{"compound": "Mo2ZrS3Te3", "space_group": "P3m1", "system": "on the lattice of Hf2ZrS3Te3", "method": "rVV10", "computed band gap [eV]": 0.00}
{"compound": "KCdClBr2", "space_group": "P21/m", "method": "DFT-r2SCAN", "⟨d⟩ from the K site to its 8 NNs [angstrom]": 3.399}
{"compound": "PbRu2O6", "space_group": "P-31m", "method": "SevenNet-l3i5 (machine-learned potential)", "remark": "without LO-TO splitting", "highest Γ-point phonon frequency [cm⁻¹]": 550}
{"compound": "TaPt2Al", "space_group": "P4/mmm", "method": "r²SCAN+rVV10", "heat of formation [eV/atom]": -0.83}
{"compound": "TiVAl6", "space_group": "P4/mmm", "method": "r²SCAN-L", "heat of formation [eV/atom]": -0.38}
{"compound": "BaSrGa2Al2", "space_group": "P4mm", "method": "r²SCAN+SOC", "heat of formation [eV/atom]": -0.46}
{"compound": "Cs3Ag3Sb2", "space_group": "R-3m", "method": "r²SCAN+D3(BJ)-ATM+SOC", "me* [m0]": 0.40}
{"compound": "Mg2Pd2Al", "space_group": "Immm", "system": "+0.5% uniaxial strain along [001]", "method": "DFT-r2SCAN", "longest Al bond length in the first coordination shell [angstrom]": 2.460, "mean strain normal to the load axis [%]": -0.104}
{"compound": "BaPt2As2", "space_group": "I4/mmm", "method": "DFT (LDA)", "volume per atom [A^3/atom]": 20.6}
{"compound": "Cu2HgSnSTe3", "space_group": "Cm", "method": "PET-OMat-S (machine-learned potential)", "compression modulus [GPa]": 46}
{"compound": "BaSrNi2Ru2Ge4", "space_group": "C222", "method": "DFT-PBEsol", "softest optical mode frequency at q = 0 (negative if unstable) [cm⁻¹]": 90.12}
{"compound": "VRuCoSi3", "space_group": "R3m", "system": "-2% biaxial strain in the (0001) plane", "method": "HISS", "volume per atom [A^3/atom]": 13.3}
{"compound": "Cu2SiS3", "space_group": "Cmc21", "system": "-3% biaxial strain in the (001) plane", "method": "DFT-HSE06", "volume per atom [A^3/atom]": 17.1}
{"compound": "ordered GaSb0.75As0.25", "space_group": "P3m1", "method": "MS2", "volume per atom [A^3/atom]": 27.1}
{"compound": "LiCuGa2SeS3", "space_group": "Cm", "method": "r²SCAN+D3(BJ)-ATM", "volume per atom [A^3/atom]": 19.5}
{"compound": "Ga3AlSbP3", "space_group": "Pm", "method": "DFT-PBEsol", "computed Eg^dir [eV]": 0.280}
{"compound": "NaAlSnTe3Se", "space_group": "P1", "method": "DFT-PBEsol", "volume per atom [A^3/atom]": 34.0}
{"compound": "BaAs3", "space_group": "C2/m", "system": "-0.8% biaxial strain in the (001) plane", "method": "DFT (LDA)", "average DOS within approximately ±0.2 eV of the Fermi level [states/eV per atom]": 0.134}
{"compound": "In2NAs", "space_group": "P-4m2", "system": "-0.8% biaxial strain in the (001) plane", "method": "DFT-PBEsol", "average DOS within approximately ±0.2 eV of the Fermi level [states/eV per atom]": 0.223, "⟨vF⟩ [10⁵ m/s]": 3.071, "strain energy per atom [meV/atom]": 0.788, "average in-plane stress (σxx + σyy)/2 (tensile > 0) [GPa]": -0.705}
{"compound": "Nb4Ti3Mo2", "space_group": "P-3m1", "system": "on the lattice of Nb4W3Mo2", "method": "MS-PBEl", "average DOS within approximately ±0.2 eV of the Fermi level [states/eV per atom]": 1.393}
{"compound": "aluminum diboride", "space_group": "P6/mmm", "system": "+0.5% uniaxial strain along [0001]", "method": "MACE-MPA-0 (machine-learned potential)", "softest optical mode frequency at q = 0 (negative if unstable) [cm⁻¹]": 244.1}
{"compound": "LiSc2AuO2Te2", "space_group": "P-4m2", "method": "revTPSS", "remark": "doubtful: it includes the strain energy of another functional's geometry", "heat of formation [eV/atom]": -1.85}
{"compound": "In4TeSe2S", "space_group": "Cm", "method": "r²SCAN+D3(BJ)", "shortest bond length from Se to its first coordination sphere [angstrom]": 2.628, "longest Se bond length in the first coordination shell [angstrom]": 2.674}
{"compound": "SrNi2Cu3", "space_group": "P6/mmm", "method": "HISS", "remark": "doubtful", "average DOS within approximately ±0.2 eV of the Fermi level [states/eV per atom]": 0.250}